With r2SCAN on HSE06 geometries, we obtain for S on Si's site in diamond cubic Si (space group Fd-3m) (charge +1, spin 1/2, about C3v symmetry, nucleus: S with 4 Si at 2.42 to 2.46 Å, part of the defect, 2.45 Å from the atom with the most spin) (remark: the isotropic part lacks core polarization) an isotropic hyperfine parameter a for ³³S of 308 MHz and an anisotropic ³³S hyperfine parameter b (A∥ = a + 2b) of 0.32 MHz.